CoFeF5 in P21/c was studied in r²SCAN, where its total magnetic moment per atom equals 0.00 μB per atom.
Mo3WS8 in Imm2 (-1.5% biaxial strain in (010), no Poisson relaxation) was studied in GFN1-xTB (tight binding) (remark: doubtful: it relaxed to a cell whose proportions differ from the given one's by over 8%), where its elastic strain energy equals 5.111 meV atom⁻¹ and its ⟨σ_∥⟩ (tension positive) equals -3.218 GPa.